Calculations on LiBrF4 (I-4, tetragonal) with GGA-PBEsol yield a lattice parameter a of 6.492 Å, a mass density of 2.782 g/cm^3 and an average nearest-neighbor distance of 1.893 Å.
With vdW-DF2, we obtain for ordered PtAl0.25Ga0.75Ge (P-43m, cubic) a computed band gap of 0.00 eV.
With GGA-PBEsol, we obtain for NbZnIn2 (P4/mmm, tetragonal) a mean atomic volume of 18.4 Å³ per atom.
With GGA-PBEsol, we obtain for ordered Cd0.6Hg0.4S (R3m, rhombohedral) (remark: doubtful) a mean κ_lat (T = 300 K) of 2.259 W/mK, a lattice thermal conductivity κ⊥ (normal to c) at 300 K of 2.724 W/mK and a directionally averaged lattice thermal conductivity at 300 K without isotope scattering of 2.304 W/mK.
With GGA-PBEsol, we obtain for MgHg2S3 (Immm, orthorhombic) a computed band gap of 0.00 eV.
Calculations on ordered Zn1.5Cd0.5As2O7 (P1, triclinic) with GGA-PBEsol yield an aggregate shear-wave velocity VS of 2.616 km s⁻¹ and a Debye temperature derived from elastic moduli of 379.5 K.
Calculations on Ga3AlPBi3 (Pmm2, orthorhombic) with PET-MAD-S 1.6 (machine-learned potential) yield a Debye temperature derived from elastic moduli of 229.8 K.
Calculations on Sc2CrAuC (P4/mmm) (at 4 GPa) with SevenNet-0 (machine-learned potential) (remark: without LO-TO splitting) yield a highest optical phonon frequency at Γ of 614 cm^-1.
Calculations on CoNi5Al2 (I4/mmm) with optB88-vdW yield an electronic density of states near the Fermi level (within about 0.4 eV) of 1.049 states/eV per atom, a spin polarization around the Fermi energy of -42.40 % and a maximum spin magnetic moment on a single atom of 1.145 μ_B.
Calculations on CrB-type yttrium monosilicide with DFT-LDA (remark: without LO-TO splitting) yield a highest optical phonon frequency at Γ of 356 cm^-1.
Calculations on BeZn3S4 (P-43m, cubic) (uniaxial strain ∥ [001]: +1.6%) with DFT-LDA yield a frequency of the lowest Γ-point optical mode (negative values denote imaginary frequencies) of 96.25 cm^-1, an average high-frequency dielectric constant of 5.989, a polarization-averaged long-wavelength refractive index of 2.447 and a double refraction (ne − no) of 0.019.
Calculations on CuGa2PSe2 (I-4m2, tetragonal) with PET-OMat-S (machine-learned potential) yield a formation energy from the elements of -0.45 eV/atom.
Calculations on FrTlIBr (P2/m, monoclinic) with GGA-PBEsol (remark: doubtful) yield a harmonic average of the effective mass of holes over crystal directions of 0.922 m_e.
With GGA-PBEsol, we obtain for Ca2HgNBi (P4/mmm, tetragonal) a mass density of 7.704 g/cm^3, an average nearest-neighbor distance of 2.562 Å, a lattice parameter a of 4.852 Å, a lattice constant c of 4.612 Å and an average of the 12 shortest interatomic distances from the Bi site of 3.375 Å.
With GGA-PBEsol, we obtain for TiSn5In2O2 (I4/mmm, tetragonal) a formation energy from the elements of -0.43 eV/atom.
Calculations on CaAl2Sb2 (R-3m, rhombohedral) with GGA-PBEsol (remark: without LO-TO splitting) yield a highest optical phonon frequency at Γ of 396 cm^-1.